DFT results

crystal & symmetry & system & functional & result \\
\hline
GaP & F-43m & silicon on the phosphorus sublattice at the P-core 90° Shockley partial dislocation, Burgers vector 1/6⟨112⟩, line along ⟨110⟩, glide plane (111), core structure: glide set, with the double-period reconstruction, one defect per 15.4 Å of line & r²SCAN & Si nearest-neighbour distance at the dislocation core (q = -1) 2.31 angstrom; Löwdin atomic charge of Si at the dislocation core (defect charge state -1) 0.07 e; distance r from the core center, most stable site, charge state -1 0.6 angstrom; percentage excess in Voronoi volume, in the pristine core, at its preferred site in charge state -1 -0.3 % \\
AlAs & F-43m & silicon on the aluminum sublattice at the Al-core 90° Shockley partial dislocation, Burgers vector 1/6⟨112⟩, line along ⟨110⟩, glide plane (111), core structure: glide set, with the double-period reconstruction, one defect per 16.1 Å of line & r²SCAN & Si nearest-neighbour distance at the dislocation core (q = +1) 2.38 angstrom; Löwdin atomic charge of Si at the dislocation core (defect charge state +1) 0.22 e; distance r from the core center, most stable site, charge state +1 1.1 angstrom; percentage excess in Voronoi volume, in the pristine core, at its preferred site in charge state +1 1.8 % \\